Calculated properties

With HSE06 on r2SCAN geometries, we obtain for a Ga atom (bonded to 4 O at 1.82 to 1.86 Å) (the 2nd highest in coupling of 3 such) in a-InGaZnO<sub>4</sub> (cooling rate 3 K/ps) (defect-free, quenched sample 6) (remark: such values missed their lab check; a learned potential made the glass; the sign means little, as η is near 1) a gallium-71 quadrupolar coupling C_Q of -8.5 MHz. With HSE06 on r2SCAN geometries, we obtain for an In atom (bonded to 5 O; to 6 O without the defect; 3.93 Å from the defect) at an O vacancy (charge +2; the missing O was bonded to 4 In; nearest metals In at 2.1 Å, In at 2.3 Å, In at 2.6 Å, In at 2.7 Å and In at 3.3 Å) in amorphous In<sub>2</sub>O<sub>3</sub> (a-In<sub>2</sub>O<sub>3</sub>) (remark: such values missed their lab check, which had only other elements; a learned potential made the glass) a ¹¹⁵In quadrupolar coupling constant C_Q of 254 MHz. Calculations on MoSe<sub>2</sub> (2H polytype, P63/mmc) containing 6.7×10²⁰ P atoms per cm³ on 2.08% of its Se lattice sites (bulk layered crystal, periodic array of neutral dopants, at the undoped r2SCAN+rVV10 lattice, no spin-orbit coupling) with HSE06 on r2SCAN+rVV10 geometries (remark: this method missed its lab check; the sampled k-points may miss some valleys) yield a Drude effective mass of the pure host with as many valence-band holes on a homogeneous negative background of 0.884 mₑ and an unscreened plasma energy of the undoped host at the same hole concentration with a jellium background of 1.02 eV. Calculations on adsorbed diethylzinc on clean NiO(100) (coverage 0.73 per nm², intact) with HSE06-D3//r2SCAN+rVV10 (remark: not checked against measurements; no Hubbard U) yield an adsorption energy, defined as E(adsorbate/surface) − E(surface) − E(free adsorbate) of -1.22 eV. With RPBE, we obtain for Si-site Ni at the commensurate tetragonal WSi<sub>2</sub>(110)/TiN(111) heterointerface, Ti-terminated on the TiN side (one solute atom per 0.71 nm², matched at 4:9 surface cells, rotated by 0.2°, TiN strained by 1.2% and 0.4%) (remark: the same calculation in r2SCAN missed its lab check; an idealized interface, with no sites tried inside the TiN; the conductor would break within itself first) a Rice-Wang strengthening energy per solute atom (positive = strengthening, negative = embrittling), solute remaining on the WSi<sub>2</sub> surface of -0.68 eV. With transition-state theory on PBEsol, we obtain for a single Sb adatom at a close-packed step on vicinal Ta(110) (remark: the same calculation in r2SCAN+rVV10 missed its lab check on barriers) a k<sub>hop</sub>,down per path (T = 25 °C) of 2.3e-05 s⁻¹, a k<sub>hop</sub>,down per path (T = 100 °C) of 0.058 s⁻¹, a k<sub>hop</sub>,down per path (T = 250 °C) of 440 s⁻¹ and a k<sub>hop</sub>,down per path (T = 400 °C) of 63000 s⁻¹. With r2SCAN, we obtain for Si diffusing by the vacancy mechanism in Hf (P6<sub>3</sub>/mmc, no. 194) (on Hf's site, paired with a vacancy of Hf) a transition-state silicon magnetic moment of 0 μB, a V<sub>rel</sub> (saddle point) of -13.8 Å³ and a minimum Si-Hf distance at the transition state of 2.70 Å. Calculations on an N DB with two Si back bonds near the Si<sub>3</sub>N<sub>4</sub>/Al<sub>0.25</sub>Ga<sub>0.75</sub>N interfaces on the polar faces (5.4 Å into the amorphous Si3N4 from interface 1, the metal face, (0001), of Al0.25Ga0.75N against Si3N4) with HISS (remark: one site in one model; shallow levels aren't counted) yield a stable charge state at the VBM of Al<sub>0.25</sub>Ga<sub>0.75</sub>N of 1 e and a stable charge q at the Al<sub>0.25</sub>Ga<sub>0.75</sub>N conduction-band edge Fermi level position of -1 e. Calculations on a nearest-neighbor Zn<sub>Al</sub>–C<sub>Al</sub> pair in α-Al<sub>2</sub>O<sub>3</sub> (charge +1, spin 1/2, about C1 symmetry) with HSE06 yield a spin population summed over all Al atoms of -0.01 electrons, a spin population summed over all C atoms of 0.00 electrons, a spin population summed over all O atoms of 1.00 electrons and a spin population summed over all Zn atoms of 0.02 electrons. Calculations on Re diffusion in bulk bcc Mo with r2SCAN (remark: this method missed its lab check) yield a substitutional Re energy relative to the most stable Re site there of 0.00 eV and an energy of substitutional Re paired with an Mo-site vacancy, relative to the lowest-energy Re state there of 2.89 eV. Calculations on the reaction Ir(MeCp)(cod)* → Ir(MeCp)* + cod* on Ir(211) (cod: 1,5-cyclooctadiene) with harmonic transition-state theory on r2SCAN+rVV10//rev-vdW-DF2 (remark: the same calculation in rev-vdW-DF2 missed its lab check on barriers; an adsorbate's ring lies on the surface, and has nearly left its metal; DFT didn't follow the whole path; an earlier saddle may be higher) yield a log₁₀ of the forward rate constant k<sub>f</sub> (s⁻¹) at 200 °C of 6.3, a log₁₀ of the forward rate constant k<sub>f</sub> (s⁻¹) at 300 °C of 7.6 and a log₁₀ of the forward rate constant k<sub>f</sub> (s⁻¹) at 400 °C of 8.5. With PBEsol ΔSCF on r2SCAN+rVV10 geometries, we obtain for an O atom (in C2H6GaO; bonded to C and Ga, and to Ga of the surface; accepting an H bond from O) of the adsorbed product of the step O-GaMe2* + N2O → O-GaMe(OMe)* + N2 (earlier: GaMe3 binds at O-H and loses Me as CH4) on β-phase Ga<sub>2</sub>O<sub>3</sub> (010) facet with a hydroxyl layer of 5.8 terminally bound and 5.8 bridge-bonded OH per nm² (coverage 0.73 per nm²) (remark: not checked against measurements; the product may have lower forms) an O 1s binding energy shift relative to O bonded to N in gas-phase N<sub>2</sub>O of -4.66 eV. Calculations on a Zn atom (bonded to 4 O; to 5 O without the defect; 2.44 Å from the defect) at an O vacancy (charge 0; the missing O was bonded to 2 In and 2 Zn; nearest metals In at 1.7 Å, Zn at 2.1 Å, Zn at 2.4 Å, In at 2.6 Å and Zn at 3.2 Å) in amorphous In-Zn-O with In:Zn = 1:2 with LAK on r2SCAN geometries (remark: such values missed their lab check; a learned potential made the glass; it may ionize in a larger cell) yield a ⁶⁷Zn C_Q of 24.2 MHz. Calculations on a nearest-neighbor Sc<sub>Hf</sub>–La<sub>Hf</sub> pair in ordered Hf<sub>0.5</sub>Zr<sub>0.5</sub>O<sub>2</sub> (Pc, no. 7) (polar orthorhombic phase, Hf and Zr in alternate (001) planes, charge -1, spin 1/2, about C1 symmetry, nucleus: Zr with 7 O at 2.03 to 2.30 Å, 3.96 Å from the atom with the most spin) with HSE06 (remark: this charge is never the stable one; the isotropic part lacks core polarization) yield a ⁹¹Zr anisotropic hyperfine coupling constant b (A∥ = a + 2b) of -5.45 MHz. Calculations on the reaction AlH(CH<sub>3</sub>)<sub>2</sub>* → AlH(CH<sub>3</sub>)* + CH<sub>3</sub>* on Al/Rh-terminated RhAl(110) precovered with 3.0 PF<sub>3</sub> per nm² (1.01 nm² cell) with rev-vdW-DF2 (remark: this method missed its lab check on clean surfaces' barriers; a bond is so stretched that an adsorbate may be little more than its pieces; the layer rearranges into a higher form than its reference, and a lower one may exist) yield an E<sub>a</sub> of the reverse step, with the products adsorbed apart as the reference of 0.67 eV. With r2SCAN+rVV10, we obtain for the reaction Al-N + H2 → Al-H + H-N of one molecule with one Al-N bond in non-crystalline Al<sub>3</sub>O<sub>3</sub>N (at one 1.97 Å bond picked as typical, with the attacked Al bonded to 3 O and 2 N, and the leaving N to 4 Al at angles of 88°, 98° and 124° to the bond, before the molecule comes) (remark: a learned potential made the glass) a q<sub>Bader</sub>(attacked Al) of 2.47 e and a Bader effective charge of the departing N atom of -2.37 e. With HISS, we obtain for C interstitial defect in the vicinity of the nitrided SiO<sub>2</sub>/4H-SiC{0001} polar-face interface (2.2 Å into the amorphous SiO2 from interface 2, the C face, (000-1), of 4H-SiC against nitrided SiO2, bonded to 1 O + 1 Si at charge +2, bonded to 1 O + 2 Si at charge -2) (remark: one site in one model; includes a wider rearrangement of the stack; not converged with the cell's size; the same calculation in HSE06 missed its lab check) an effective U for charge state +1 of -1.22 eV. With harmonic transition-state theory on rev-vdW-DF2, we obtain for the reaction SiCl4* → SiCl3* + Cl* on Si-terminated TaSi2(10-12) precovered with 7.9 Cl per nm² (1.53 nm² cell) (remark: this method missed its lab check on clean surfaces' barriers; the layer has a lower arrangement that the search missed; the barrier may be too high, as the path starts above the reactants' lowest state; the surface itself rearranges; counts from the reactant's rearranged layer; the top may be too high, as its layer is in a higher form than the reactant's; may include a further rebuilding of the surface; DFT didn't follow the whole path; may be too fast, as any rise to the separated fragments isn't counted) a log10 of the reactive sticking probability at 300 °C, assuming no blocking by the layer of -20.0. With HSE06, we obtain for Nb on W's site beside F on S's site in free-standing monolayer 2H-WS2 (remark: depends on the cell's size; such values missed their lab check) a (0/+) donor level above the valence band of -0.27 eV, a (0/+) donor level below the conduction band of 2.63 eV and an ε(+1/0) vs. vacuum of -6.38 eV. With r2SCAN, we obtain for interstitial molecular O<sub>2</sub> in amorphous indium gallium oxide (In:Ga = 1:5) (at a site beside a void where it rests at charge 0 as a triplet O2 molecule, with O bonded to In at 2.55 Å, and O bonded to no metal) (remark: a learned potential made the glass; not checked against measurements, and a related check on crystals missed; one site in one model) a (2-/-) double acceptor level below the conduction band of 0.48 eV. With r2SCAN, we obtain for a Ga atom (bonded to 4 O; to 6 O without the defect; 3.97 Å from the defect) at interstitial H (charge -1; as H on metal; nearest metals In at 1.9 Å, In at 2.1 Å, Ga at 2.8 Å, In at 3.0 Å and Ga at 3.0 Å) in amorphous 1:4:1 indium-gallium-zinc oxide (remark: not checked against measurements; a learned potential made the glass; usually not the lowest form at this charge; without the cell's charged background, about 0.2 eV higher per unit of positive charge; with the core hole its sign may differ) a Ga 1s binding energy shift without final-state effects, relative to the Ga average in the defect-free film of 0.38 eV and an initial-state Ga 1s core-level shift (CLS) from the same atom's binding energy in the pristine structure of 0.40 eV. With r2SCAN+rVV10, we obtain for the etch step (*NH)SiF2(CH3) + HF(g) + H2O(g) → *NH2 + H2O(g) + SiF3(CH3)(g) (HF breaking the last Si-N back bond, with H2O as the proton's relay) on α-cristobalite SiO<sub>2</sub>(101) slab terminated by 4.9 single Si–OH groups per nm² of surface (1.63 nm² cell) (remark: not checked against measurements) a total adsorption energy of the two co-adsorbed reactants (negative for exothermic adsorption) of -1.42 eV, a relative energy of the separated products (separated reactants = 0) of -0.53 eV, a rxn energy (sep. reactants → sep. products, best site found) of -0.64 eV, a ΔE<sub>rxn</sub> from isolated reactants to adsorbed products (before desorption) of -1.39 eV and a product desorption energy (total for both gas molecules) of 0.86 eV. Calculations on the reaction IrCl(CO)<sub>3</sub>* → Ir(CO)<sub>3</sub>* + Cl* on Al/Ir-terminated IrAl(110) precovered with 5.9 Cl per nm² (1.02 nm² cell) with harmonic transition-state theory on r2SCAN+rVV10//rev-vdW-DF2 (remark: the same calculation in rev-vdW-DF2 missed its lab check on clean surfaces' barriers; the layer rearranges into a higher form than its reference, and a lower one may exist; an adsorbed state may be short-lived; the barrier may be far too high, as the top wasn't joined to the reactant; no saddle, as the path falls straight to the products; may be too fast, as any rise to the separated fragments isn't counted) yield a log₁₀ of the forward rate constant k<sub>f</sub> (s⁻¹) at 200 °C of 7.5, a log₁₀ of the forward rate constant k<sub>f</sub> (s⁻¹) at 300 °C of 8.5 and a log₁₀ of the forward rate constant k<sub>f</sub> (s⁻¹) at 400 °C of 9.2. With transition-state theory with Eckart tunneling on ωB97M-V//ωB97X-D3(BJ), we obtain for the gas-phase ligand exchange Hf(N(CH3)2)3Cp + Al(CH3)3 → Hf(N(CH3)2)2(CH3)Cp + Al(N(CH3)2)(CH3)2 (remark: not checked against measurements; part of the path wasn't followed, so the barrier may be higher; overstated, as the saddle lies below the reactants) a log10 of the per-collision reaction probability at 100 °C in the high-pressure limit of -4.5, a log10 of the per-collision reaction probability at 200 °C in the high-pressure limit of -5.0, a log10 of the per-collision reaction probability at 300 °C in the high-pressure limit of -5.3 and a log10 of the per-collision reaction probability at 400 °C in the high-pressure limit of -5.4. With CCSD(T)//ωB97X-D3(BJ), we obtain for gaseous FeCp(NH2) (name: amido(cyclopentadienyl)iron) (remark: not checked against measurements) a vertical ionization energy of 7.59 eV. Calculations on an extra La atom in amorphous W4N (relaxed from the largest voids, mean over sites) with r2SCAN (remark: a learned potential made the glass) yield a Bader partial charge of lanthanum at rest, not at the saddle point of 1.26 e, a V<sub>Bader</sub>(La) at the energy minimum of 18.7 Å³, a magnetic moment of La at rest of 0 μB and a minimum interatomic distance to La at its resting site of 2.54 Å. With r2SCAN, we obtain for an O atom (bonded to 2 In and 1 Ga; 2.77 Å from the defect) at an O vacancy holding one H (charge -1; as H on metal; the missing O was bonded to 2 Ga; nearest metals Ga at 1.4 Å, Ga at 1.7 Å, Ga at 2.6 Å, In at 2.9 Å and In at 3.5 Å) in amorphous In-Ga-O with In:Ga = 1:2 (remark: not checked against measurements; a learned potential made the glass; metals trap two of the electrons, and in HSE06 such forms are almost never as stable as charge +1; without the cell's charged background, about 0.2 eV higher per unit of positive charge; with the core hole its sign may differ) an O 1s binding energy shift without final-state effects, relative to the O average in the defect-free film of -0.53 eV and an initial-state O 1s core-level shift (CLS) from the same atom's binding energy in the pristine structure of -0.19 eV. Calculations on an O atom (bonded to 4 In; 3.94 Å from the defect) at interstitial H (charge -1; as H on metal; nearest metals Zn at 1.6 Å, In at 1.9 Å, In at 2.3 Å, Zn at 3.0 Å and Zn at 3.5 Å) in amorphous 3:1:1 indium-gallium-zinc oxide with LAK on r2SCAN geometries (remark: such values missed their lab check; a learned potential made the glass; usually not the lowest form at this charge) yield a ¹⁷O quadrupolar coupling constant C_Q of -1.31 MHz. Calculations on tetragonal (P42/nmc) Hf0.75Zr0.25O2 with La on 12.5% of the cation sites and compensating vacancies on 3.12% of the O sites (stress-free, one quasi-random Hf21Zr7La4O62 cell) with r2SCAN (remark: the same calculation in r2SCAN+rVV10 missed its lab check; the tetragonal cell is distorted, and is tetragonal only on average; nearer to cubic than to tetragonal) yield an E − E_Pca2_1 of -16.8 meV per formula unit. With G0W0@ωB97X-D3(BJ)//ωB97X-D3(BJ), we obtain for gaseous PtCl2(CO) (name: carbonyldichloroplatinum) (remark: not checked against measurements) an IE of occupied level 7, numbered from the top with degenerate levels merged of 13.4 eV, an IE of occupied level 8, numbered from the top with degenerate levels merged of 14.3 eV, an IE of occupied level 9, numbered from the top with degenerate levels merged of 14.9 eV, an IE of occupied level 10, numbered from the top with degenerate levels merged of 17.9 eV, an IE of occupied level 11, numbered from the top with degenerate levels merged of 18.8 eV and an IE of occupied level 12, numbered from the top with degenerate levels merged of 21.3 eV. Calculations on an In atom (with a share of the trapped electrons; neighbours O at 2.14, 2.22, 2.27 and 2.36 Å; nearest metal In at 2.84 Å; 1.84 Å from the defect) at an O vacancy holding one H (charge -1; as H on metal; the missing O was bonded to 2 In and 1 Ga; nearest metals In at 1.8 Å, In at 1.8 Å, Ga at 2.1 Å, In at 3.1 Å and Ga at 3.2 Å) in amorphous 4:2:3 indium-gallium-zinc oxide with HSE06 on r2SCAN geometries (remark: such values missed their lab check, which had only other elements; a learned potential made the glass; it may ionize in a larger cell; metals trap two of the electrons, and in HSE06 such forms are almost never as stable as charge +1; the sign means little, as η is near 1) yield a ¹¹⁵In quadrupolar coupling constant C_Q of 215 MHz and a η (EFG) of 0.90. With HSE06, we obtain for a nearest-neighbor Ti<sub>Al</sub>–O<sub>N</sub> pair in AlN (charge 0, spin 1, about Cs symmetry, nucleus: N with 3 Al at 1.85 to 1.86 Å and 1 Ti at 2.14 Å, 2.14 Å from the atom with the most spin) a ¹⁴N HFC principal value A<sub>ii</sub> (lowest in magnitude) of -1.70 MHz, a principal component of A(¹⁴N) with the second-largest magnitude of -2.72 MHz, a largest-magnitude principal value of the ¹⁴N hyperfine tensor of -2.92 MHz and a core polarisation term of the ¹⁴N isotropic HFCC of -0.03 MHz.